Hf3IrAu2Al3 (P-62m) by DFT-r2SCAN -> V/N 17.8 Å^3/atom